Calculated properties

(001) Ni3In2Sb2 surface (space group C2/m), film thickness 14.9 Å by r2SCAN => work function φ 3.90 eV
(11-20) PtAu surface (space group P-6m2), film thickness 9.7 Å by WC => work function φ 5.25 eV
(110) HfPd2 surface (space group I4/mmm), film thickness 7.3 Å by PBE => work function φ 4.34 eV
(100) Hf2GaSi surface (space group Pmn21), film thickness 5.6 Å by PBE => work function φ 4.16 eV
RhCuAl4 (space group I422), (100) surface, 5.9 Å film by PBE => work function φ 4.31 eV
TaTiSi2, (010) film, about 10 Å thick (on the ordered crystal's own axes), with Hf for the outermost Ta by LDA => work function φ 4.04 eV
(0001) NbC surface (space group P63/mmc), film thickness 4.4 Å by PBE => work function φ 3.51 eV; vs measured: NbC (Fm-3m): work function 3.8 eV
(111) fluorite-type PtSn2 surface (space group Fm-3m), film thickness 11.2 Å by PBEsol => work function φ 4.19 eV
(0001) hcp Lu surface, film thickness 5.5 Å by r2SCAN => work function φ 3.39 eV; vs measured: Lu (P63/mmc): work function 3.14 eV (thermionic)
Nb2C (space group P-3m1), (10-10) surface, 10.9 Å film by PBE => work function φ 3.25 eV
Zr2Fe (space group I4/mcm), (101) surface, 8.3 Å film by r2SCAN => work function φ 3.72 eV
(010) TiMo surface (space group Cmmm), film thickness 7.0 Å by PBE => work function φ 4.65 eV
(11-20) Ag2PdSn surface (space group P3m1), film thickness 7.7 Å by r2SCAN => work function φ 4.15 eV
TiO, (10-11) film, approx. thickness 7 Å, N instead of the outermost O by r2SCAN => work function φ 3.69 eV
(111) LuGa3 surface (space group Pm-3m), film thickness 7.3 Å by PBE => work function φ 4.05 eV
FeCo3 (space group C2/c), (001) surface, 6.1 Å film by AM05 => work function φ 4.90 eV
(001) TaW2Si6 surface (space group Fmmm), film thickness 13.8 Å by LDA => work function φ 4.54 eV
WMoReS6 (space group Cm), sheet, 1 monolayer by rev-vdW-DF2 => work function φ 4.44 eV
(100) CuBiOTe surface (space group P4/nmm), film thickness 4.0 Å by PBEsol => work function φ 3.78 eV
(001) ordered NiGe0.5Si0.5 surface (space group P21), film thickness 13.8 Å by r2SCAN+rVV10 => work function φ 4.69 eV
VO2(R), (100) face, film thickness 11.3 Å by PBEsol => work function φ 5.79 eV; vs measured: VO2 (P21/c): work function 4.81 eV
(110) NbMn2Al surface (space group Fm-3m), film thickness 4.2 Å by PBE => work function φ 4.34 eV
(11-20) HfZrCN surface (space group R3m), film thickness 9.8 Å by PBEsol => work function φ 2.88 eV
(100) LaNiBP surface (space group P4/nmm), film thickness 12.1 Å by PBEsol => work function φ 3.43 eV
YAgSi (space group P-62m), (10-10) surface, 18.0 Å film by PBEsol => work function φ 2.97 eV
InGaSb2 (space group Cm), (010) surface, 11.4 Å film by PBEsol => work function φ 4.30 eV
(100) VCrPt4 surface (space group C2/m), film thickness 16.8 Å by PBE (remark: not the ground state) => work function φ 5.01 eV
(010) ZrP2 surface (space group Pnma), film thickness 5.2 Å by PBEsol => work function φ 4.19 eV
(11-20) Si2CGe surface (space group P3m1), film thickness 5.1 Å by PBEsol => work function φ 4.99 eV
(110) Hf2PtCu surface (space group P4/mmm), film thickness 7.0 Å by r2SCAN => work function φ 4.02 eV
ordered HfTe1.75Se0.25, sheet by LDA => work function φ 5.03 eV
(110) full-Heusler TiFe2Sn surface, film thickness 6.3 Å by r2SCAN (remark: doubtful) => work function φ 4.41 eV